First-principles data

## (-111)-oriented monoclinic HfO2 with a hydroxylated surface holding 2.3 terminal OH, 2.3 bridged OH and 2.3 H2O per square nanometre, surface O atom (bonded to H and Hf; accepting 2 H bonds from O; 0.3 Å below the surface's top heavy atom; one of 3 alike)
r²SCAN+rVV10 results
bond length O-H: 0.96 Å
bond length O-Hf: 2.09 Å
shortest hydrogen-bond length from H to its acceptor (accepted from O): 1.64 Å

## clean α-Al2O3(0001) surface, O atom (bonded to H and C, and to Al of the surface; donating an H bond to O) of intact adsorbed acetylacetone (enol), 0.73 nm⁻² coverage
r²SCAN+rVV10 results
remark: at best metastable, as a reacted form is lower
bond length O-H: 1.00 Å
bond length O-C: 1.35 Å
bond length O-Al (to the surface): 2.15 Å
hydrogen-bond length from H to its acceptor (donated to O): 1.96 Å
height above the adsorbate-free surface's top heavy atom: 2.1 Å

## OH-terminated α-cristobalite SiO2(101) bearing 4.9 single Si–OH groups per square nanometer, surface O atom (bonded to H and Si, and to Hf of the adsorbate; 0.2 Å below the adsorbate-free surface's top heavy atom) beside the adsorbed product of the step In-O-H* + HfCl4 → In-O-HfCl3* + HCl (earlier: InMe3 binds at O-H and loses Me as CH4, then H2O replaces the grafted group's Me with OH, releasing CH4 (twice)), 0.61 nm⁻² coverage
r²SCAN+rVV10 results
remark: the product may have lower forms
bond length O-H: 0.98 Å
bond length O-Si: 1.69 Å
bond length O-Hf (to the adsorbate): 2.27 Å

## hydroxylated wurtzite ZnO(0001), with 5.6 bridging OH per nm², surface O atom (bonded to H and 2 Zn; accepting an H bond from O, donating an H bond to O; 0.2 Å above the adsorbate-free surface's top heavy atom) beside the adsorbed product of the step O-ZnEt* + O3 → O-Zn(CH2CH2-OOOH)* (earlier: ZnEt2 binds at O-H and loses Et as C2H6), coverage 0.92 per nm²
r²SCAN+rVV10 results
remark: the slab has an unscreened polarization field; the product may have lower forms
bond length O-H: 0.97 Å
bond length O-Zn: 2.13 Å
hydrogen-bond length from H to its acceptor (donated to O): 2.29 Å
hydrogen-bond length from H to its acceptor (accepted from O): 1.51 Å